Calculated properties

ZnAl4Si [I41/amd] by PBEsol → density of states within about 0.4 eV of the Fermi level 0.381 states/eV per atom
Ga2AlAs3 [P3m1] by GFN1-xTB (tight binding) → volume 23.2 Å³ per atom